## monoclinic HfO2 (space group P21/c), vacancy of O next to a vacancy of O, charge +1, spin 1/2, on the O site with 4 Hf at a mean 2.20 Å and the O site with 3 Hf at a mean 2.08 Å, about C1 symmetry, nucleus: Hf with 5 O at 2.02 to 2.16 Å, 4.06 Å from the atom with the most spin
DD-PBE0 on HSE06 geometries results
remark: hardly checked against measurements for such a metal; the orbital term is left out, and may be large; the isotropic part lacks core polarization
¹⁷⁷Hf isotropic hyperfine parameter a_iso: 44.2 MHz
dipolar ¹⁷⁷Hf hyperfine coupling constant T (A∥ = a_iso + 2T): 7.04 MHz